DFT results

When the Σ83 (735)[11-2] symmetric tilt grain boundary in rock-salt ZrN is calculated with GGA-PBEsol (remark: not checked against measurements), the GB energy is 2.554 J/m². When the (11-25)[1-100] symmetric tilt grain boundary in hcp Zr is calculated with r²SCAN (remark: this method missed its lab check; may depend on the cell's size), the GB energy is 0.684 J/m² and the area-normalised excess volume is 0.10 Å. We ran r²SCAN on the Σ11 (332)[1-10] symmetric tilt grain boundary in rock-salt HfN (remark: not checked against measurements; may depend on the cell's size) and found that its GB energy is 1.538 J/m² and its area-normalised excess volume is 0.57 Å. When the (50$\bar{5}$3) twin boundary in WC-type TaN is calculated with GGA-PBEsol (remark: not checked against measurements; a lower structure may exist), the GB energy is 2.727 J/m².